Computed values

rhombohedral YPt₂Al (11-20) (space group R-3m, no. 166), 4.3 Å thin film | HSEsol (remark: doubtful: it includes the strain energy of another functional's geometry) | surface energy 1.60 J/m2